| crystal | symmetry | case | theory | result |
|---|---|---|---|---|
| HfIrCoAl | F-43m | - | vdW-DF-cx | near-Fermi-level density of states (DOS, window half-width ≈ 0.2 eV) 0.440 states/eV per atom; Fermi-surface average of vF 3.576 10⁵ m/s; spin polarization near EF 28.78 %; maximum local spin moment 0.871 μ_B |
| gold difluoride (AuF2) | Cmce | two-dimensional structure, layer count 1 | rVV10 | near-Fermi-level density of states (DOS, window half-width ≈ 0.2 eV) 0.697 states/eV per atom |
| HfTe | P4/nmm | - | r2SCAN | near-Fermi-level density of states (DOS, window half-width ≈ 0.2 eV) 0.557 states/eV per atom; Fermi-surface average of vF 3.513 10⁵ m/s |
| VNi5 | Cmmm | (100) facet, d_slab = 3.5 Å | PBEsol | near-Fermi-level density of states (DOS, window half-width ≈ 0.2 eV) 1.339 states/eV per atom |
| AgTeF6 | Fm-3m | (001) facet, d_slab = 8.6 Å | PBEsol | near-Fermi-level density of states (DOS, window half-width ≈ 0.2 eV) 0.279 states/eV per atom |
| BaPtGa | P4/nmm | (100) facet, d_slab = 11.6 Å | rev-vdW-DF2 | near-Fermi-level density of states (DOS, window half-width ≈ 0.2 eV) 0.750 states/eV per atom |
| CaZrP | P4/nmm | (001) facet, d_slab = 7.7 Å | rVV10 | near-Fermi-level density of states (DOS, window half-width ≈ 0.2 eV) 0.400 states/eV per atom |
| YAu | Cmcm | (100) surface, 11.1 Å film | r2SCAN | near-Fermi-level density of states (DOS, window half-width ≈ 0.2 eV) 0.722 states/eV per atom |
| Ir2Rh | Immm | - | r2SCAN | near-Fermi-level density of states (DOS, window half-width ≈ 0.2 eV) 0.936 states/eV per atom; Fermi-surface average of vF 5.721 10⁵ m/s |
| La2AlSi | P2_1/m | (100) facet, d_slab = 5.8 Å | HSE06 | near-Fermi-level density of states (DOS, window half-width ≈ 0.2 eV) 1.103 states/eV per atom |
| MgHfSn2 | R-3m | - | r2SCAN | near-Fermi-level density of states (DOS, window half-width ≈ 0.2 eV) 0.361 states/eV per atom; Fermi-surface average of vF 8.398 10⁵ m/s |
| Mg2NiAg | P4/mmm | (110) surface, 15.2 Å film | r2SCAN | near-Fermi-level density of states (DOS, window half-width ≈ 0.2 eV) 0.481 states/eV per atom |
| Rh4Ni5 | - | (100) film, about 8 Å thick ({110} on the underlying cubic axes) | HSE06 | near-Fermi-level density of states (DOS, window half-width ≈ 0.2 eV) 0.348 states/eV per atom; spin polarization near EF -32.94 %; maximum local spin moment 1.255 μ_B |
| YSc2PtGa3Ge2 | Amm2 | (010) surface, 11.9 Å film | r2SCAN | near-Fermi-level density of states (DOS, window half-width ≈ 0.2 eV) 0.198 states/eV per atom |
| ScZrTiAl | P4/nmm | (100) facet, d_slab = 8.3 Å | HSE06 | near-Fermi-level density of states (DOS, window half-width ≈ 0.2 eV) 0.887 states/eV per atom |
| Ti3Pt2PdZn2Al | Amm2 | (010) surface, 19.3 Å film | r2SCAN | near-Fermi-level density of states (DOS, window half-width ≈ 0.2 eV) 0.726 states/eV per atom |
| IrPtSi | F-43m | - | r2SCAN | near-Fermi-level density of states (DOS, window half-width ≈ 0.2 eV) 0.283 states/eV per atom; Fermi-surface average of vF 10.95 10⁵ m/s |
| Ag4Zn5 | - | (100) thin film, ≈8-Å-thick layer, film plane {110} in the underlying cubic frame, outermost Ag exchanged for Cu | PBEsol | near-Fermi-level density of states (DOS, window half-width ≈ 0.2 eV) 0.305 states/eV per atom |
| Zr2TiGe2 | P4/mbm | (100) surface, 10.4 Å film | r2SCAN | near-Fermi-level density of states (DOS, window half-width ≈ 0.2 eV) 1.022 states/eV per atom |
| Ti4C3Bi | R-3m | (11-20) facet, d_slab = 7.9 Å | r2SCAN | near-Fermi-level density of states (DOS, window half-width ≈ 0.2 eV) 0.595 states/eV per atom |
| RuIr3 | Pm-3m | (111) facet, d_slab = 11.0 Å | r2SCAN | near-Fermi-level density of states (DOS, window half-width ≈ 0.2 eV) 1.222 states/eV per atom |
| Ti3Ru | Fm-3m | (110) facet, d_slab = 4.4 Å | r2SCAN+SOC | near-Fermi-level density of states (DOS, window half-width ≈ 0.2 eV) 1.115 states/eV per atom; maximum local spin moment 1.232 μ_B; maximum absolute local orbital moment 0.019 μ_B |
| silver(II,III) oxide (Ag3O4) | P2_1/c | (010) facet, d_slab = 9.2 Å | PBEsol | near-Fermi-level density of states (DOS, window half-width ≈ 0.2 eV) 0.605 states/eV per atom |
| Ta4Co5 | - | (100) film, about 12 Å thick ({110} on the underlying cubic axes), with Rh for the outermost Co | r2SCAN | near-Fermi-level density of states (DOS, window half-width ≈ 0.2 eV) 0.715 states/eV per atom |
| Pt3CuAl2 | P4/mmm | - | r2SCAN+SOC | near-Fermi-level density of states (DOS, window half-width ≈ 0.2 eV) 0.300 states/eV per atom |
| Co4ZnGa3 | P4/mmm | (110) facet, d_slab = 4.0 Å | r2SCAN | near-Fermi-level density of states (DOS, window half-width ≈ 0.2 eV) 0.603 states/eV per atom; spin polarization near EF -37.80 %; maximum local spin moment 1.702 μ_B |
| MgPtNiAl | F-43m | - | PBEsol | near-Fermi-level density of states (DOS, window half-width ≈ 0.2 eV) 0.485 states/eV per atom; Fermi-surface average of vF 6.609 10⁵ m/s |
| SrMgAg5 | I-4m2 | (100) facet, d_slab = 10.8 Å | r2SCAN | near-Fermi-level density of states (DOS, window half-width ≈ 0.2 eV) 0.401 states/eV per atom |
| V2ZnN | R-3m | (11-20) facet, d_slab = 8.6 Å | SG4 | near-Fermi-level density of states (DOS, window half-width ≈ 0.2 eV) 0.729 states/eV per atom |
| Co5CuGa4 | P4/mmm | (110) facet, d_slab = 6.0 Å | HSE12s | near-Fermi-level density of states (DOS, window half-width ≈ 0.2 eV) 0.210 states/eV per atom; spin polarization near EF 20.36 %; maximum local spin moment 1.916 μ_B |
| Hf2ZrO | Pnna | (110) surface, 9.4 Å film | HSE06 | near-Fermi-level density of states (DOS, window half-width ≈ 0.2 eV) 0.518 states/eV per atom |
| Sc3Co2Si4 | C2/m | (010) facet, d_slab = 7.8 Å | vdW-DF3-opt2 | near-Fermi-level density of states (DOS, window half-width ≈ 0.2 eV) 0.906 states/eV per atom |